| compound | space group | case | method | integrated spin magnetization in the atom's Voronoi volume [electrons] |
|---|---|---|---|---|
| diamond cubic Si | Fd-3m | S on Si's site next to interstitial O, charge +1, spin 1/2, about C1 symmetry, nucleus: Si with 4 Si at 2.35 to 2.36 Å, 3.65 Å from the atom with the most spin | PBEsol on HSE06 geometries | 0.025 |
| 4H-SiC | #186 | P_Si–O_C pair, 4H polytype, charge +2, spin 1/2, on the hexagonal site of C and the quasi-cubic site of Si, about Cs symmetry, nucleus: C with 1 P at 1.78 Å and 3 Si at 1.91 to 1.93 Å, 1.78 Å from the atom with the most spin, mean of 3 alike | r2SCAN on HSE06 geometries | 0.058 |